Calculated properties

O vacancy near the interface between amorphous Al₂O₃ and monolayer WSe₂, Al₂O₃ on top, 3.8 Å deep in the a-Al₂O₃ layer measured from interface 2, bonded to 3 Al
functional: HSE06+D3(BJ)
remark: one site in one model; one charge is only metastable; not converged with the cell's size; a lower structure may be missing; this method missed its lab check
E(+2/+1) − Ev, 1L-WSe₂: 2.13 eV
thermodynamic (+2/+1) charge-state transition level below the CB minimum of single-layer WSe₂: -0.38 eV
thermodynamic transition level ε(+2/+1) relative to the valence band maximum of amorphous Al₂O₃: 4.41 eV
trap depth below the conduction band of amorphous Al₂O₃, +2/+1 transition: 1.03 eV

interstitial H near the interface of h-BN on monolayer WSe₂, 3.3 Å into the h-BN from interface 2, bonded to 1 N at charge +1, bonded to 2 B at charge -1
functional: r2SCAN+rVV10
remark: one site in one model; a metastable level in HSE06; includes a wider rearrangement of the stack; not converged with the cell's size; the same calculation in HSE06 missed its lab check
E(0/-1) − Ev, 1L-WSe₂: 0.50 eV

V_W near the a-HfO₂/1L-WSe₂ interface, interface 2, 3.2 Å into the single-layer WSe₂, bonded to 6 Se
functional: HSE06+D3(BJ)
remark: one site in one model; the carrier is trapped on other atoms nearby; not converged with the cell's size; this method missed its lab check
E(-3/-4) − Ev, 1L-WSe₂: 1.37 eV
thermodynamic (-3/-4) charge-state transition level below the CB minimum of single-layer WSe₂: 0.38 eV
thermodynamic transition level ε(-3/-4) relative to the valence band maximum of amorphous HfO₂: 3.66 eV
trap depth below the conduction band of amorphous HfO₂, -3/-4 transition: 1.89 eV